Simulation summary

non-crystalline In–Ga–Zn oxide with [In]:[Ga]:[Zn] = 1:3:2, metal atom (of those within 4 Å) whose 1s level changes most at interstitial H (charge +1) by DFT-r2SCAN (remark: such values missed their lab check; a learned potential made the glass; some sites include a lasting rearrangement of the glass) => size of the quadrupole coupling C_Q of ⁷¹Ga (highest of 15 sites where that is Ga) 35.4 MHz, scatter (1σ) of the size of the quadrupole coupling C_Q of ⁷¹Ga (over 15 sites where that is Ga) 7.9 MHz
non-crystalline In–Ga–Zn oxide with [In]:[Ga]:[Zn] = 2:1:1, metal with a share of the trapped electrons at an O vacancy holding one H (charge -1; with two electrons trapped on metals) by DFT-r2SCAN (remark: such values missed their lab check; a learned potential made the glass; most sites may ionize in a larger cell; some sites aren't minima in HSE06; some sites include a lasting rearrangement of the glass; most sites are probably less stable than at charge +1) => size of the quadrupole coupling C_Q of ⁷¹Ga (highest of 21 sites where that is Ga) 38.8 MHz, scatter (1σ) of the size of the quadrupole coupling C_Q of ⁷¹Ga (over 21 sites where that is Ga) 6.3 MHz, size of the quadrupole coupling C_Q of ⁷¹Ga (mean over the 16 sites where it's bonded to 3 O) 21.0 MHz, size of the quadrupole coupling C_Q of ⁷¹Ga (mean over the 3 sites where it's bonded to 4 O) 17.6 MHz
amorphous In-Ga mixed oxide with a molar In-to-Ga ratio of 1:5, nearest metal to an H on metal at an O vacancy holding one H (charge +1) by HSE06 on r²SCAN geometries (remark: such values missed their lab check; a learned potential made the glass; some sites aren't minima in HSE06; some sites include a lasting rearrangement of the glass) => size of the quadrupole coupling C_Q of ⁷¹Ga (mean over 24 sites where that is Ga) 19.6 MHz, size of the quadrupole coupling C_Q of ⁷¹Ga (lowest of 24 sites where that is Ga) 7.3 MHz, size of the quadrupole coupling C_Q of ⁷¹Ga (highest of 24 sites where that is Ga) 37.3 MHz, scatter (1σ) of the size of the quadrupole coupling C_Q of ⁷¹Ga (over 24 sites where that is Ga) 7.5 MHz, size of the quadrupole coupling C_Q of ⁷¹Ga (mean over the 16 sites where it's bonded to 3 O and 1 H) 20.5 MHz, size of the quadrupole coupling C_Q of ⁷¹Ga (mean over the 8 sites where it's bonded to 4 O and 1 H) 17.7 MHz
non-crystalline In–Ga–Zn oxide with [In]:[Ga]:[Zn] = 3:1:1, metal with a share of the trapped electrons at an O vacancy holding one H (charge -1; with two electrons trapped on metals) by HSE06 on r²SCAN geometries (remark: such values missed their lab check; a learned potential made the glass; most sites may ionize in a larger cell; some sites aren't minima in HSE06; some sites include a lasting rearrangement of the glass; most sites are probably less stable than at charge +1) => size of the quadrupole coupling C_Q of ⁷¹Ga (mean over 14 sites where that is Ga) 19.4 MHz, size of the quadrupole coupling C_Q of ⁷¹Ga (lowest of 14 sites where that is Ga) 10.3 MHz, size of the quadrupole coupling C_Q of ⁷¹Ga (highest of 14 sites where that is Ga) 36.6 MHz, scatter (1σ) of the size of the quadrupole coupling C_Q of ⁷¹Ga (over 14 sites where that is Ga) 7.2 MHz